Within harmonic transition-state theory on optB88-vdW//rev-vdW-DF2, the decomposition of MoF₆* to MoF₅* + F* over silicon-terminated tetragonal MoSi₂(112) with preadsorbed molybdenum (19.4 atoms/nm²) (1.24 nm² of surface per periodic cell) (remark: the same calculation in rev-vdW-DF2 missed its lab check on clean surfaces' barriers; an adsorbed state may be short-lived; may be too fast, as any rise to the separated fragments isn't counted; further bonds break past the saddle) is found to have a log10(kf/s⁻¹) at 200 °C of 12.5, a log10(kf/s⁻¹) at 300 °C of 12.6 and a log10(kf/s⁻¹) at 400 °C of 12.7.
Ta-site Rh in orthorhombic tritantalum pentanitride (site 8f (6 × N, mean bond length 2.09 Å)) was studied in r²SCAN (remark: this charge state isn't settled), where its shortest Rh–N bond length, q = -2 equals 2.06 Å and its displacement of Rh from the lattice site in charge state -2 equals 0.10 Å.
hydrolytic Ge–O scission in aqueous acid (H₃O⁺) of the Ge(OH)₃-OSiH₃ cluster representing the oxide of SiGe (without additional explicit water molecules, etchant 1 mol L⁻¹, associative route) was studied in LC-ωPBE-D3(BJ)/SMD//B3LYP-D4 (remark: this method missed its lab check; the vibrations don't confirm a saddle; with so few waters the separated reactants lie too high, so the etchant seems too reactive), where its G_rel(TS2) at 25 °C (Ge–O bond rupture, isolated reactants = 0) equals 46.9 kJ/mol.
thermal atomic layer deposition of Rh on Rh(211) using [RhCl(PF₃)₂]2 and SiH₄ (doses: 10 Pa for 2 s then 100 Pa for 10 s, with 5 s purges) was studied in a mean-field microkinetic model on rev-vdW-DF2 (worse than guessing on published processes) (remark: this model missed its lab check; every site acts as a step edge in the model; some by-products' volatility is assumed; saturation is unsure, as dense layers rebuild the surface; no growth of Rh, with solid Si favoured; that may be false, as this functional puts deposition too far uphill), where its net growth per cycle of rhodium at a deposition temperature of 100 °C equals 0.0056 atoms/nm².
Within rev-vdW-DF2, SiH₂I* on Co/Si-terminated CoSi(100) precovered with 5.1 I*/nm² (1.17 nm² of surface per periodic cell) (remark: the search may have missed a lower arrangement of the layer) is found to have a net atoms-in-molecules (AIM) charge of the adsorbate of 0.05 e, a work function change upon adsorption, ΔΦ of -0.14 eV and a highest adsorbate normal-mode frequency (harmonic approximation) of 2094 cm^-1.
An O atom (bonded to 1 Ga and 3 Zn; 2.97 Å from the defect) at an O vacancy (charge +2; the missing O was bonded to 2 Ga and 2 Zn; nearest metals Zn at 2.1 Å, Ga at 2.2 Å, Ga at 2.5 Å, Zn at 2.6 Å and Zn at 3.1 Å) in a-GaZnO (Ga:Zn = 1:2) was studied in LAK on r²SCAN geometries (remark: such values missed their lab check; a learned potential made the glass; includes a lasting rearrangement of the glass; the sign means little, as η is near 1), where its C_Q(¹⁷O) equals -3.62 MHz.
Within RPBE on r²SCAN geometries, dissolved Ir in hafnium metal (No. 194) (remark: the same calculation in r2SCAN missed its lab check on differences between solutes) is found to have an equilibrium Ea for diffusion via vacancies, from the ground-state site of 2.93 eV.
Hf on Si's site next to Mg on Si's site in beta-Si3N4 (P63/m) (charge -2, atom: Hf with 5 N at 1.89 to 2.70 Å, part of the defect) was studied in r²SCAN, where its ground-state q_Bader(Hf) equals 2.27 e.
Within HSE06, Al-site Zr neighboring Al-site Zn in corundum (aluminum(III) oxide) (charge -1, spin 1/2, about C1 symmetry, nucleus: Al with 6 O at 1.85 to 2.01 Å, 3.52 Å from the atom with the most spin) is found to have an e²qQ/h of ²⁷Al of -5.76 MHz, an electric field gradient asymmetry parameter of 0.35, a spin density integrated over the atom's Voronoi cell of 0.005 electrons, a site-projected net spin of s character (PAW sphere) of 0.002 electrons, a site-projected net spin of p character (PAW sphere) of 0.002 electrons and a d-projected spin magnetization within the atom's PAW sphere of 0.001 electrons.
Within r²SCAN+rVV10, the reaction SiCl2* → SiCl* + Cl* (decomposition of an adsorbed fragment; the group's Cl moves to a surface Si atom that is two bonds from its site) bridging the two atoms of one dimer (Si and Si) on otherwise clean pseudomorphic Si₀.₅Ge₀.₅(001)-2×1 on Si (−2.0% in-plane strain) (cell cross-section 2.36 nm² parallel to the surface) (remark: not checked against measurements; one random arrangement of the alloy) is found to have a reaction energy (ΔE_rxn) of 0.03 eV and a reaction energy into the product at the optimal site identified of -0.06 eV.
Within HSE06, Sn-site Cu in cassiterite (tin(IV) oxide) (charge 0, spin 3/2, about C2v symmetry, nucleus: Sn with 6 O at 2.05 to 2.08 Å, 3.69 Å from the atom with the most spin, mean of 4 alike) (remark: the ground state is unsure; the isotropic part lacks core polarization) is found to have a principal ¹¹⁹Sn hyperfine coupling constant of smallest magnitude of 13.8 MHz, an A(¹¹⁹Sn) principal value (middle in magnitude) of 18.3 MHz and a largest-magnitude ¹¹⁹Sn A-tensor principal component of 18.9 MHz.
Within HSE06-D3(BJ)//r²SCAN+rVV10, the ligand transfer F* + Si(CH3)4 → CH3* + SiF(CH3)3, which hands CH3 to the added Ga atom (originally bonded to 6 F) on GaF₃(01-12) with one added GaF₃ unit (simulation cell with a 2.01 nm² cross-section parallel to the surface) (remark: r2SCAN+rVV10 missed its lab check on barriers; a higher saddle may lie on the way; a surface atom is also pulled from its site; the barrier may be largely the molecule's release from another site; the product has a lower form; the saddle covers only part of the step; the saddle may be that of another motion) is found to have an overall activation energy with desorption included, taken as the largest climb from any state to a later one of 1.28 eV.
Within LAK on r²SCAN geometries, an O atom (bonded to 2 Ga and 1 Zn; 3.40 Å from the defect) at an O vacancy with one H 4.2 Å away (charge -1; as H on metal; the missing O was bonded to 1 Ga and 3 Zn; the metals nearest to the vacant site are Zn at 1.4 Å, Zn at 1.4 Å, Zn at 1.6 Å, Zn at 3.4 Å and Zn at 3.4 Å) in amorphous indium gallium zinc oxide with an atomic ratio of In:Ga:Zn = 1:3:6 (remark: such values missed their lab check; a learned potential made the glass; metals trap two of the electrons, and in HSE06 such forms are almost never as stable as charge +1) is found to have a C_Q(¹⁷O) of 4.78 MHz.
Within HSE06-D3(BJ)//r²SCAN+rVV10, the etch step *OH + *OH → *O + H2O(g) (H2O forming from OH and a neighbouring OH; once the site has reacted with 2 HCl) on adsorbate-free rutile-type TiO₂(110) (simulation cell with a 1.15 nm² cross-section parallel to the surface) (remark: not checked against measurements; a better way to the gas may need less; sensitive to the slab's thickness; the initial surface may have a lower form) is found to have an overall activation energy with desorption included, taken as the largest climb from any state to a later one of 2.23 eV.
Within r²SCAN, a Ga atom (bonded to 5 O at 1.85 to 2.25 Å) in a-GaZnO (Ga:Zn = 5:1) (pristine structure from quench run 5) (remark: such values missed their lab check; a learned potential made the glass; the sign means little, as η is near 1) is found to have a ⁷¹Ga quadrupolar coupling constant C_Q of 20.1 MHz and a quadrupolar asymmetry parameter ηQ of 0.96.
an m-Hf₀.₅Zr₀.₅O₂ (001) slab in vacuum (P21/c, 6 cation layers) (Hf and Zr on alternating planes, 2×1 lateral cell, bare faces, 2 Y_Hf + 1 V_O in each 53 Å² cell, dopants in the first subsurface cation plane of the face that had the lower vacuum level prior to doping) was studied in LDA on r²SCAN+rVV10 geometries (remark: the same calculation in r2SCAN+rVV10 missed its lab check), where its segregation energy ΔE_seg (zero for Y at the film centre, negative = more stable) equals -0.096 eV per Y.
B-site Be neighboring a B-on-N antisite in hexagonal boron nitride (at the measured lattice, charge 0, spin 1/2, about Cs symmetry, nucleus: N with 3 B at 1.44 to 1.45 Å, 3.33 Å from the atom with the most spin, mean of 2 alike) was studied in r²SCAN on HSE06 geometries (remark: in a test radical the isotropic part was over 25% off the all-electron value), where its isotropic ¹⁴N hfcc equals 2.93 MHz and its ¹⁴N anisotropic hyperfine constant b (A∥ = a + 2b) equals 0.90 MHz.
cubic BN (F-43m) with Sn on 6.25% of the B sites (5.3×10²¹ cm⁻³) (periodic array of neutral dopants, at the undoped r2SCAN lattice, no spin-orbit coupling) was studied in HSE06 on r²SCAN geometries (remark: not checked against measurements), where its ratio of free-electron concentration to dopant concentration equals 1 and its theoretical intrinsic band gap of the host material equals 5.787 eV.
Within RPBE//r²SCAN+rVV10, the reaction La(CF3COO)* + F* + CF3COOH(g) → La(CF3COO)2* + HF(g) at a top La atom (originally bonded to 9 F) on LaF₃(0001) slab (simulation cell with a 1.33 nm² cross-section parallel to the surface) (remark: not checked against measurements) is found to have a reaction energy of ligand uptake of 0.40 eV.
Within PBE0-D3(BJ)/SMD//B3LYP-D4, OH⁻ attack cleaving the Si–O bond of Si(CH₃)₂–O in the cyclic cluster Si(CH₃)₂O(SiH₂O) modelling a low-k organosilicate, in aqueous solution (direct mechanism with no adduct intermediate, 3 additional explicit waters, etchant concentration 1 mol/L) (remark: this method missed its lab check) is found to have a Gibbs free energy of the reactant complex relative to the separated reactants at 25 °C of 33.4 kJ/mol, a free-energy level of the transition state relative to the separated reactants, Si-O bond making with Si-O scission and H transfer, 25 °C of 40.1 kJ/mol and a ΔG of the product complex vs. separated reactants (25 °C) of -98.0 kJ/mol.
The band of the O-H stretch of OH bonded to Ru and Si (one mode per cell) at the reacting site before the step O-Ru(C5H5)* + H2O + H2O → O-Ru(OH)* + CpH + H2O (earlier: RuCp2 binds at O-H and loses Cp as CpH) on α-cristobalite SiO2(101) with 4.9 single silanols per nm² (1.6 nm² cell) was studied in r²SCAN+rVV10, where its mean internuclear distance r of the bonds taking part in the stretch equals 0.963 Å and its Cartesian IFC between the bonded atoms in the bond direction equals 48.7 eV/Å².
Within rev-vdW-DF2//r²SCAN+rVV10, the reaction 1/2 H2(g) → H(surface) on cubic-phase TaN (100) surface, bare before adsorption, with 5.2 × 10¹⁴ H atoms/cm² adsorbed (simulation cell with a 0.77 nm² cross-section parallel to the surface) (remark: not checked against measurements; r2SCAN+rVV10's magnetism here may be an artefact; the slab may be too thin; the starting surface has a lower form) is found to have a mean ΔE_rxn from zero up to this coverage of -0.28 eV and a mean energy of reaction for raising the coverage from 2.6 per nm² to this value of -0.25 eV.
a bilayer of GaSe-type Ga2SSe (S-Ga-Ga-Se from the bottom) on PtSe2 sliding from AbC AccA to AbC BaaB stacking (stacking order: bottom → top, anions: uppercase, in-plane lattices: strained to match) was studied in r²SCAN+rVV10 (remark: not checked against measurements), where its a equals 3.675 Å, its in-plane biaxial strain of the PtSe₂ layer equals -0.32 %, its biaxial strain of the GaSe-type Ga2SSe (S-Ga-Ga-Se from the bottom) layer equals 0.31 %, its magnitude of the electrostatic potential step across a lone GaSe-type Ga2SSe layer on this lattice equals 0.214 V, its shift in the vacuum electrostatic potential step, Δ(V_above − V_below) equals -78.2 mV and its switchable vertical polarization in 2D (half the absolute difference in areal dipole density between the two states) equals 0.346 pC/m.
An O atom (bonded to 3 Hf at 2.08 to 2.12 Å; 3.1 Å from the defect's centre; 2.4 Å into the amorphous HfO2 from the interface) at a Si dangling bond (backed by three Si) with added F (charge 0; 0.1 Å into the amorphous HfO2 from the interface) in a stack of HfO₂-covered Si(001) was studied in PBEsol ΔSCF on HSE06 geometries (remark: atoms' shifts narrowly missed their lab check; one small model of the interface), where its O 1s chemical shift relative to the same atom in the absence of the defect equals -0.03 eV, its O 1s ΔBE, initial-state part (with defect minus without, same atom) equals -0.10 eV and its final-state term of ΔEB(O 1s) relative to the same atom in the defect-free model equals 0.07 eV.